Calculated properties

Q: What does PBEsol give for the calcium uranium cadmium oxide Ca2UCdO6 (Fm-3m, No. 225) (remark: doubtful)?
A: The harmonic average of the effective mass of holes over crystal directions is 1.097 mₑ.

Q: What does r²SCAN+D4 give for C6H5FN2 (P-1) (at 4.5 GPa) (remark: doubtful)?
A: The average electron effective mass is 3.92 mₑ.

Task: estimate the PBEsol result for WO3 (Pm-3m) (at 10 GPa) (remark: doubtful).
Answer: average electron effective mass 0.23 mₑ
In experiments on WO3 (P21/c) at ambient pressure, the electron mass is 0.9 m_e (298 K, approximate value).

Q: What does r2SCAN give for intermetallic Co2CuIn4 (C2/m, No. 12) (at the lattice parameters of Co2CuAl4)?
A: The electronic density of states near the Fermi level (within about 0.2 eV) is 0.514 states/eV per atom, the spin polarisation near the Fermi level is -45.79 % and the largest local spin magnetic moment μ_spin is 1.021 μB.

Q: What does PBEsol+U give for the calcium manganese oxide CaMn2O5 (Pmmn, No. 59)?
A: The net magnetic moment μ is 0.00 μB per atom.

Q: What does r²SCAN+rVV10 give for delafossite PdCoO2 (R-3m)?
A: The volume per atom is 10.1 Å^3/atom.

Task: estimate the MS1 result for intermetallic Ni5Al6 (Immm, No. 71) (remark: doubtful: it includes the strain energy of another functional's geometry).
Answer: E_form -0.66 eV atom⁻¹

Task: estimate the SCAN result for intermetallic HfNiGa (P-62m, No. 189) (uniaxial [0001] strain of +3%, laterally clamped).
Answer: electronic density of states near the Fermi level (within about 0.2 eV) 0.366 states/eV per atom

Q: What does AM05 give for the cadmium mercury selenide Cd3HgSe4 (Pmm2, No. 25) (remark: doubtful: the gap is so narrow that the bands may be crossed or inverted)?
A: The calculated min. direct gap is 0.108 eV.

Task: estimate the HSE06 result for the barium cadmium arsenide Ba2CdAs2 (Ibam, No. 72) (shear strain of +1.5% between the [001] and [010] directions).
Answer: average nearest-neighbor distance 2.995 Å, minimum first-shell coordination distance d_min of Cd 2.756 Å and first-shell Cd bond distance (max.) 2.771 Å

Task: estimate the GW (G₀W₀@r²SCAN) result for SnO2 (C2/m) (on the lattice of PbO2).
Answer: calculated min. direct gap 1.674 eV
In experiments on unstrained SnO2 (P42/mnm), the band gap is 3.6 eV (bulk).

Task: estimate the HSE06 result for RaMgSbH (P3m1, No. 156).
Answer: average electron effective mass 0.26 mₑ

Task: estimate the SCAN+rVV10 result for intermetallic Mn2AgAl3 (P4/mmm, No. 123) (uniaxial [001] strain of -4.5%, laterally clamped).
Answer: net magnetic moment μ 0.78 μB per atom

Q: What does r²SCAN+D3(BJ) give for the copper rhodium bromide Cu2RhBr6 (R-3, No. 148)?
A: The net magnetic moment μ is 0.11 μB per atom.

Task: estimate the PBEsol result for Cr2CdC (R3m).
Answer: electronic density of states near the Fermi level (within about 0.2 eV) 0.891 states/eV per atom, mean Fermi velocity ⟨vF⟩ 2.346 10⁵ m/s, spin polarisation near the Fermi level -2.04 %, isotropic shear modulus μ (Hill approximation) 105.0 GPa, Young's modulus (Voigt–Reuss–Hill average) 261.2 GPa and elastic stiffness coefficient c11 345.9 GPa

Task: estimate the r2SCAN result for Pt5Cu2Al7 (Cmmm) (-2.4% biaxial strain in the (001) plane).
Answer: electronic density of states near the Fermi level (within about 0.4 eV) 0.239 states/eV per atom and mean in-plane stress (negative in compression) -4.133 GPa